Simulation summary

compound; system; method; remark; result
gas-phase electron-impact dissociative ionization e + SiF3(O2CH) → SiF2(O2CH)⁺ + F + 2e; -; CCSD(T)//ωB97X-D3(BJ); not checked against measurements; thermochemical threshold energy at 0 K 14.08 eV
nitrided 4H-SiC/SiO2 stack with (0001) and (000-1) interfaces; "O atom (bonded to 2 Si at 1.63 to 1.64 Å with an angle of 115°; 5.7 Å into the amorphous SiO2 from the interface at the C face (000-1) of 4H-SiC) in a stack"; HSE06 ΔSCF; "atoms' shifts narrowly missed their lab check; one small model of the interface"; core-level O 1s binding-energy shift (relative to the mean line inside the amorphous SiO2) -0.03 eV